Simulation summary

DFT (r2SCAN) gives monoclinic Ba₂PtAgZn (P2₁/m, No. 11) an ε2^inter(0.5 eV) of 52, an ε2^inter(0.75 eV) of 37, an ε2^inter(1 eV) of 27, an ε2^inter(1.25 eV) of 19, an ε2^inter(1.5 eV) of 19 and an ε2^inter(2 eV) of 10.

DFT (r2SCAN) predicts that Y2Ag2GeSi (P-6m2) has an ε2^inter(3 eV) of 8.7 and an ε2^inter(5 eV) of 9.5.

r2SCAN+rVV10 gives tetragonal BaAg₂Sb₂ (P4/nmm, No. 129) an ε2^inter(3 eV) of 15 and an ε2^inter(5 eV) of 7.1.

DFT (r2SCAN) predicts that hexagonal YAgIn (P-6m2, No. 187) has an ε2^inter(3 eV) of 10 and an ε2^inter(5 eV) of 8.2.

DFT (r2SCAN) predicts that tetragonal WRh₂Zn (P4/mmm, No. 123) has an ε2^inter(3 eV) of 20 and an ε2^inter(5 eV) of 11.

DFT (r2SCAN) gives cubic MgTiNiCu (F-43m, No. 216) an ε2^inter(3 eV) of 16 and an ε2^inter(5 eV) of 6.4.

DFT (r2SCAN) gives Sr4CaGe3 (I4/mcm) an ε2^inter(0.5 eV) of 2.6, an ε2^inter(0.75 eV) of 5.4, an ε2^inter(1 eV) of 8.7, an ε2^inter(1.25 eV) of 7.8, an ε2^inter(1.5 eV) of 9.7 and an ε2^inter(2 eV) of 11.

DFT (r2SCAN) predicts that hexagonal Co₃Si (P6₃/mmc, No. 194) has an ε2^inter(3 eV) of 13 and an ε2^inter(5 eV) of 6.7.

r2SCAN+rVV10 predicts that Y8Ga3Te4Se (R-3m) has an ε2^inter(0.5 eV) of 45, an ε2^inter(0.75 eV) of 26, an ε2^inter(1 eV) of 20, an ε2^inter(1.25 eV) of 14, an ε2^inter(1.5 eV) of 11 and an ε2^inter(2 eV) of 8.4.

DFT (r2SCAN) predicts that monoclinic In₃Ga₂Sn₂ (C2/m, No. 12) has an ε2^inter(3 eV) of 8.9 and an ε2^inter(5 eV) of 2.0.

DFT (r2SCAN) gives TmRh2Si2 (I4/mmm) an ε2^inter(0.5 eV) of 42, an ε2^inter(0.75 eV) of 37, an ε2^inter(1 eV) of 36, an ε2^inter(1.25 eV) of 26, an ε2^inter(1.5 eV) of 21 and an ε2^inter(2 eV) of 17.

DFT (r2SCAN) gives tetragonal Fe₂CoNiN (P4/mmm, No. 123) an ε2^inter(0.5 eV) of 37, an ε2^inter(0.75 eV) of 33, an ε2^inter(1 eV) of 30, an ε2^inter(1.25 eV) of 23, an ε2^inter(1.5 eV) of 24 and an ε2^inter(2 eV) of 17.